Calculated properties

Within GGA-PBEsol, Sc₄Pd₃ [R3̄m] is found to have a second-order elastic constant C33 of 136.4 GPa, a second-order elastic constant C44 of 42.80 GPa, a VRH Poisson's ratio of 0.343, a longitudinal sound speed in the polycrystalline material of 4.859 km s⁻¹, an isotropic aggregate VS of 2.377 km s⁻¹ and a θD from elastic constants of 296.8 K.
Li₃NpO₄ [Fmmm] was studied in HISS, where its maximum atom-resolved spin moment equals 1.759 μB.